r2SCAN+rVV10 run on GaN(0001), with OH on three in four of the top Ga atoms and H2O on the rest, reaction O-H* + Ti(NMe2)4 → O-Ti(NMe2)3* + HNMe2 (first ligand exchange), lateral cell area of 1.05 nm² (remark: the polar slab has an unscreened field) finished: zero-point energy correction to the adsorption energy before reaction = -0.01 eV
r2SCAN+rVV10 run on CuCl (110), ligand transfer Cl* + Hhfac → hfac* + HCl, which hands hfac to a top Cu atom (originally bonded to 3 Cl), A = 1.60 nm² per surface cell (remark: the whole slab distorted, so it may not be the real surface) finished: zero-point correction to the adsorption energy before reaction = 0 eV
r2SCAN+rVV10 run on Ge(111), with one F on each top Ge atom, etch step (*Ge)3GeF + NH3(g) → (*Ge)3Ge(NH2) + HF(g) (NH3 replacing F), 1.25 nm² cell finished: zero-point correction to the adsorption energy before reaction = 0.14 eV, reaction ZPE change, ΔZPE_rxn (separated products minus separated reactants) = -0.05 eV
r2SCAN+rVV10 run on clean In0.5Ga0.5As(110) surface, etch step HCl(g) → Cl (on 1 In) + H (on 1 As) (HCl splitting its H-Cl bond, starting over In and As), 1.46 nm² slab model (remark: the alloy is an ordered stand-in) finished: ZPE correction to the reactant adsorption energy = 0.02 eV, ZPE correction to the reaction energy (separated reactants → product) = 0.05 eV
r2SCAN+rVV10 run on AlN(0001) with 3/4 ML F, relative to top-layer Al, etch step *AlF + HCl(g) → *AlF-Cl + H (on 1 N), where Cl is shared with Al (HCl splitting its H-Cl bond), at a site with one Al that starts bonded to F at 1.67, N at 1.91, N at 1.93 and N at 1.93 Å, 1.00 nm² cell (remark: the polar slab has an unscreened field) finished: ZPE correction to the reactant adsorption energy = 0.09 eV
r2SCAN+rVV10 run on hydroxylated (110) face of rutile SnO2 with 4.7 terminal OH and 4.7 bridging OH per nm², reaction O-H* + Ga(NMe2)3 → O-Ga(NMe2)2* + HNMe2 (first ligand exchange), lateral cell area of 1.29 nm² (remark: charge probably enters the slab's conduction band, so it's sensitive to the k-mesh and method; sensitive to the slab's thickness) finished: zero-point energy correction to the adsorption energy before reaction = 0.00 eV